Calculated properties

Q: What does r2SCAN+rVV10 give for the orthorhombic perovskite SrNbO3(101) surface?
A: The specific surface energy is 1.51 J m-2.

Q: What does DFT-r2SCAN give for the (10-1) surface of Sr2LuNbO6 [P21/c]?
A: The specific surface energy is 1.26 J m-2.

Task: estimate the r2SCAN+rVV10 result for the orthorhombic zinc monoantimonide(001) surface.
Answer: specific surface energy 0.52 J m-2

Q: What does DFT-r2SCAN give for the LaAg5F8(112) surface [I-4m2]?
A: The specific surface energy is 0.44 J m-2.

Q: What does r2SCAN+rVV10 give for the (01-15) surface of CdGaSbTe [R3m] (remark: may be polar)?
A: The specific surface energy is 0.60 J m-2.

Task: estimate the r2SCAN+rVV10 result for the (112) surface of Ba4HfTi3O12 [I4mm].
Answer: specific surface energy 1.37 J m-2

Task: estimate the DFT-r2SCAN result for the (001) surface of CaAg16Mg7Ge8O32 [I-4].
Answer: specific surface energy 1.08 J m-2

Q: What does r2SCAN+rVV10 give for the ordered MgTe0.25Se0.75(120) surface [Pmn2_1]?
A: The specific surface energy is 0.54 J m-2.

Q: What does DFT-r2SCAN give for the (105) surface of CeFe2Si2 [I4/mmm]?
A: The specific surface energy is 1.65 J m-2.

Q: What does DFT-r2SCAN give for the CsHg2Bi(111) surface [Pnma] (remark: perhaps lowered by a distortion)?
A: The specific surface energy is 0.16 J m-2.

Task: estimate the DFT-r2SCAN result for the Cu2PS4(101) surface [I-42m].
Answer: specific surface energy 0.27 J m-2

Q: What does DFT-r2SCAN give for the (101) surface of Mg2IrO4 [C2221]?
A: The specific surface energy is 1.69 J m-2.

Q: What does DFT-r2SCAN give for the ordered Sr0.25Ca0.75O(210) surface [Pm-3m]?
A: The specific surface energy is 1.10 J m-2.

Q: What does r2SCAN+rVV10 give for the Li4SrP2(10-11) surface [R-3m]?
A: The specific surface energy is 0.71 J m-2.

Q: What does DFT-r2SCAN give for the Ca2Pd3Cu(01-15) surface [R-3m]?
A: The specific surface energy is 1.18 J m-2.

Task: estimate the r2SCAN+rVV10 result for the (331) surface of Zr2Pd [Fd-3m].
Answer: specific surface energy 2.04 J m-2